| formula | system | functional | remark | result |
|---|---|---|---|---|
| an isolated pair of neutral Zn and Sn atoms | lowest electronic state found, classical scattering by the repulsive part of the potential, by centre-of-mass energy | scalar-relativistic PBE0 | not checked against measurements | momentum-transfer cross section at 100 eV 4.44 Å²; momentum-transfer cross section at 300 eV 2.86 Å²; momentum-transfer cross section at 1000 eV 1.56 Å²; momentum-transfer cross section at 3000 eV 0.823 Å² |
| tin–hafnium neutral-atom pair in isolation | lowest-energy state found, classical scattering from the repulsive branch, as a function of c.m. collision energy | scalar-relativistic CCSD(T) | not checked against measurements | momentum-transfer cross section at 100 eV 5.56 Å² |
| nitrogen–lead neutral-atom pair in isolation | lowest-energy state found, classical scattering from the repulsive branch, as a function of c.m. collision energy | scalar-relativistic CCSD(T) | not checked against measurements | momentum-transfer cross section at 100 eV 3.20 Å²; momentum-transfer cross section at 300 eV 1.91 Å²; momentum-transfer cross section at 1000 eV 0.961 Å²; momentum-transfer cross section at 3000 eV 0.454 Å² |
| an isolated pair of neutral Na and Hg atoms | lowest electronic state found, classical scattering by the repulsive part of the potential, by centre-of-mass energy | scalar-relativistic PBE0 | not checked against measurements | momentum-transfer cross section at 100 eV 3.92 Å²; momentum-transfer cross section at 300 eV 2.33 Å²; momentum-transfer cross section at 1000 eV 1.19 Å²; momentum-transfer cross section at 3000 eV 0.592 Å² |